AM05 predicts that a Si dopant on an As site (SiAs) in Mg3Li2As2S (P4/mmm, tetragonal) (1 in 8) has an electronic density of states near the Fermi level (within about 0.4 eV) of 0.217 states/eV per atom.
PBE gives a neutral vacancy on the Se sublattice (v_Se) (next to 3 W) in VWS2Se2 (P3m1, trigonal) (24-atom cell) an electronic density of states near the Fermi level (within about 0.4 eV) of 0.300 states/eV per atom, a spin polarization near E_F of -26.08 %, a net spin magnetic moment per cell of 3.297 μB and a maximum local spin moment of 1.001 μB.